r2SCAN predicts that the (310) surface of Mg4Ni (I4/m) (ending in Mg over Mg and Ni) has an outer atoms move out from slab middle (Mg) of -0.07 Å.
r2SCAN+U predicts that a neutral Cr vacancy (Vac_Cr) in α-MnMoO4-type CrVO₄ (Wyckoff position 4g (0, 0.18, 0), Cr-rich limit) has a change of net moment of 4 μB.
r2SCAN+rVV10 gives the (111) surface of UP2S7 (Fddd) (ending in half a plane of S over half a plane of S and S) a surface energy of 0.28 J/m2.
HSE06 predicts that O6 Sc2 W1(100) (P4₂/mnm) (O termination above 2 O, from the bulk band edges) has an electron affinity of 4.68 eV.
r2SCAN+rVV10 with HSE06 band edges gives a Cl vacancy (V_Cl) in Cl2 O2 W1 (Pmc2₁) (in equilibrium with the host's decomposition products) (remark: further charges may be stable) a formation energy with Fermi level at valence band top (charge +1) of -1.35 eV and a formation energy with Fermi level at valence band top (charge 0) of 0.91 eV.
r2SCAN predicts that a neutral S vacancy (V_S) in Cd2 O1 S1 (I-42d) (S-rich chemical potentials) has a change of net moment of 0.0 μB.
r2SCAN with HSE06 band edges gives a Mg vacancy (V_Mg) in Hg1 Mg1 P4 Si2 (I-4) (remark: further charges may be stable) a transition level above valence band (+4/+3) of 0.27 eV, a transition level below conduction band (+4/+3) of 1.93 eV, a transition level above valence band (+3/-1) of 0.45 eV, a transition level below conduction band (+3/-1) of 1.75 eV, a transition level above valence band (-1/-2) of 0.80 eV and a transition level below conduction band (-1/-2) of 1.40 eV.
r2SCAN with HSE06 band edges predicts that S on the O site (S_O) in Bi2 O3 (P2₁/c) (on the 4e position, fractional coordinates 0.07, 0.13, 0.82) (remark: further charges may be stable) has a unpaired electrons (charge +4) of 0.00, a unpaired electrons (charge +3) of 1, a unpaired electrons (charge +2) of 0.00 and a unpaired electrons (charge 0) of 0.00.
r2SCAN+U gives a chemically disordered alloy of Cr₀.₅Fe₁.₅O₃ (R-3c) a formation energy of -1.86 eV/atom.
r2SCAN with HSE06 band edges predicts that Pr on the Cd site (Pr_Cd) in Cd1 Cu2 S3 Se1 Si1 (Cm) (at the chemical potential limit most favorable to the defect) has a formation energy with Fermi level at valence band top (charge +1) of 0.22 eV, a formation energy with Fermi level at valence band top (charge 0) of 2.28 eV and a formation energy with Fermi level at valence band top (charge -1) of 4.66 eV.
r2SCAN with HSE06 band edges gives an O vacancy (V_O) in B6 O18 Sr7 Zr1 (R-3) (18f (0.01, 0.74, 0.8), growth conditions giving the lowest defect formation energy) a formation energy with Fermi level in mid gap of 1.47 eV.
r2SCAN gives Cu2 O3 Sr1(111) (Cmmm) (O termination above Cu, from the bulk band edges) an ionization potential of 4.64 eV.
r2SCAN with HSE06 band edges gives O on the N site (O_N) in Mg3 N2 (Ia-3) (Wyckoff position 24d at (0.28, 0, 0.25)) a transition level above valence band (+1/0) of 2.72 eV and a transition level below conduction band (+1/0) of 0.03 eV.
r2SCAN gives As1 Ge2 P3 Zn2(001) (C2) (a half-occupied layer of As termination above Zn) an empty surface states below conduction bottom of 0.46 eV and a tensile surface stress averaged over directions of 2.7 N/m.
r2SCAN with HSE06 band edges predicts that interstitial O (Oᵢ) in Al7 F1 O16 Sr6 (I-42d) (at the chemical potential limit most favorable to the defect) has a formation energy with Fermi level in mid gap of 1.81 eV.
HSE06 predicts that ordered Ba₀.₈Ca₀.₂S(10-17) (R-3m) (a half-occupied layer of S termination above Ba, S, Ba, S and Ca, from the bulk band edges) has an electron affinity of 2.07 eV.
r2SCAN+rVV10 predicts that Ga2 Se2 Te1 (I4₁md) has an energy above hull of 0.0 meV/atom, a cohesive energy of 3.39 eV/atom, a density of 4.99 g/cm³ and a formation energy with spin-orbit coupling of -0.597 eV/atom.
r2SCAN predicts that Ba1 Ni1 S2(111) (P4/nmm) (Ni termination above Ba) has an outer atoms move out from slab middle (Ni) of -0.87 Å.
PBE0 predicts that a Ga vacancy next to Ca on the Ga site (V_Ga–Ca_Ga) in β-Ga₂O₃ (remark: Ca_Ga–v_Ga(-3) may not be converged; Ca_Ga–v_Ga(-4) may not be converged; Ca_Ga–v_Ga can rearrange into a lower defect) has a transition level above valence band (-3/-4) of 2.94 eV.
r2SCAN gives N1 Ta1 Ti3(111) (Pm-3m) (N termination above Ti₃Ta) a work function of 4.66 eV.
r2SCAN predicts that the (110) surface of YbNi4Cd (F-43m) (ending in 2 Ni over YbNi2Cd and, on the other side, ending in YbNi2Cd over 2 Ni) has a mean surface energy of 1.79 J/m² and a mean tensile surface stress averaged over directions of 0.8 N/m.
r2SCAN+rVV10 gives the (001) surface of ZnSb2F12 (P-1) (ending in F over F, F and Sb) an outer atoms move out from slab middle (F) of 0.01 Å.
r2SCAN gives a neutral Ga vacancy (V_Ga) in Ga2 O7 Sr4 (P2₁/c) (lattice site 4e, (x, y, z) = (0.07, 0.57, 0.71), at the Ga-rich chemical potential) a formation energy of 7.02 eV.
r2SCAN with HSE06 band edges gives a Sn-on-Si antisite defect (Sn_Si) in pabstite (BaSnSi₃O₉) a transition level above valence band (+1/0) of 0.91 eV, a transition level below conduction band (+1/0) of 4.89 eV, a transition level above valence band (0/-1) of 4.93 eV, a transition level below conduction band (0/-1) of 0.87 eV, a transition level above valence band (-1/-2) of 5.04 eV and a transition level below conduction band (-1/-2) of 0.75 eV.